Calculated properties

zincblende GeSn (100) by r2SCAN meta-GGA → H<sub>2</sub>O adsorption energy ΔE<sub>ads</sub> in the molecular state from r2SCAN -0.51 eV
La5Bi4Te in Immm, (010) surface by r2SCAN meta-GGA → H<sub>2</sub>O adsorption energy ΔE<sub>ads</sub> in the molecular state from r2SCAN -0.77 eV
CGe<sub>2</sub>V<sub>4</sub> (11-20) in P-62m by r2SCAN meta-GGA → H<sub>2</sub>O adsorption energy ΔE<sub>ads</sub> in the molecular state from r2SCAN -1.31 eV
Au<sub>4</sub>Mn (121) in I4/m by r2SCAN meta-GGA → H<sub>2</sub>O adsorption energy ΔE<sub>ads</sub> in the molecular state from r2SCAN -0.67 eV